Calculated properties

AlLaLu5O12Sc (space group Cm) | PBEsol | average volume per atom: 13.0 A^3/atom
Cl9Cr2Rb3 (space group P6_3/mmc) | r²SCAN | maximum local spin moment: 2.901 μB
CoSO (space group P3m1), sheet, 3 layers | PBE+D3(BJ) | cleaving energy: 0.63 J/m^2
BaNb2O15Sr4Ta2 (space group P3m1) | HSE06@PBE | computed band gap: 4.99 eV
α-Sn (space group Fd-3m), (110) surface, 7.0 Å film, hydrogen-capped | rVV10 | ionisation energy: 4.80 eV
Nb5CN4 (space group I4/m), neutral Nb vacancy (next to 1 C and 5 N), 30-atom cell | PBE | density of electronic states g(E) within roughly 0.4 eV on either side of the Fermi level: 0.355 states/eV per atom
AlN, slab model of the (110) surface, thickness ≈ 11 Å, Sc substituted for the outermost Al | rSCAN | EA: 1.79 eV
vacancy-ordered double perovskite Cs2SnCl6 (space group Fm-3m), (111) surface, 6.2 Å film | revTPSS | computed band gap: 3.29 eV [experiment: bulk Cs2SnCl6 (vacancy-ordered double perovskite, Fm-3m): band gap 3.9 eV]